Computed values

DFT (r2SCAN) predicts that gallium sesquioxide [C2/m] (β-gallia-type structure, axes b < c < a, β = 104°, in hydrostatic tension) (remark: not checked against measurements; in r2SCAN an instability sets in before the peak; the crystal gives way abruptly) has a theoretical strength in hydrostatic tension at the first true-stress peak of 18.4 GPa and a mean linear engineering strain at peak stress of 4.8 %. r²SCAN+rVV10 gives layered hexagonal (held flat) GaN with Er on 50% of the cation sites (stress-free, one quasi-random Ga24Er24N48 cell) an effective coordination number of gallium of 3.6, an average length of bonds to Ga of 1.995 Å, an effective coordination number of erbium of 4.7, an average length of bonds to Er of 2.270 Å, an effective coordination number of nitrogen of 3.7 and an average length of bonds to N of 2.103 Å. LC-ωPBE-D3(BJ)/SMD//B3LYP-D4 predicts that the breaking of the Si–O bond by aqueous HF plus H3O⁺ in a Si(OSiH3)2(NH2)-OSiH3 cluster representing silicon oxynitride (associative route in 1 M pre-associated etchant with 3 extra explicit solvent waters, an alternative to the lowest-lying route located) (remark: this method missed its lab check) has a ΔG‡ at 25 °C (maximum rise in G from the reactants or any prior minimum) of 49.1 kJ mol⁻¹. a collision-limit estimate on ωB97M(2)//PBE0-D3(BJ) predicts that the gas-phase reaction [LaI3]2 → 2 LaI3 (remark: not checked against measurements) has an upper limit of log10 k∞ (k∞ in s⁻¹) at 200 °C of -3.7, an upper limit of log10 k∞ (k∞ in s⁻¹) at 300 °C of 0.4 and an upper limit of log10 k∞ (k∞ in s⁻¹) at 400 °C of 3.3. ωB97M-V//ωB97X-D3(BJ) gives the gas-phase dissociative ionization e⁻ + disilazane → NSi2H6⁺ (rearranged) + H + 2 e⁻ (remark: not checked against measurements) a 0 K thermochemical threshold energy of 10.40 eV. DFT-PBEsol gives a 6-atom W cluster on bare Si(100), with buckled dimers (p(2×2)) (unreacted with the surface) (remark: the same calculation in r2SCAN+rVV10 missed its lab check; an atom lies within the surface; rests on an intact structure that is metastable against reacting with the surface; the flat form isn't level) an energy of the heaped or upright form less the flat-lying form of -1.52 eV. LAK on r²SCAN geometries gives a Zn atom (bonded to 3 O; to 4 O without the defect; 2.54 Å from the defect) at interstitial H (charge -1; as a hydroxyl; nearest metals Zn at 2.5 Å, Zn at 2.6 Å, Ga at 2.7 Å, Zn at 2.8 Å and Ga at 3.2 Å) in a-InGaZnO4 cooled at a rate of 3 × 10¹² K/s (remark: such values missed their lab check; a learned potential made the glass; metals trap two of the electrons, and in HSE06 such forms are almost never as stable as charge +1; includes a lasting rearrangement of the glass) a zinc-67 quadrupolar coupling C_Q of 15.3 MHz. harmonic transition-state theory on rev-vdW-DF2 predicts that H transfer from EtCp* to the Ru(0001) surface to form cyclo[C(CHCH3)CHCHCHCH]* and H* (remark: this method missed its lab check on barriers) has a log10(k_1/s⁻¹), forward step, T = 200 °C of 12.1, a log10(k_1/s⁻¹), forward step, T = 300 °C of 12.3, a log10(k_1/s⁻¹), forward step, T = 400 °C of 12.4 and a log10(k_rev/s⁻¹) at 300 °C, per site at unit coverages of 6.3.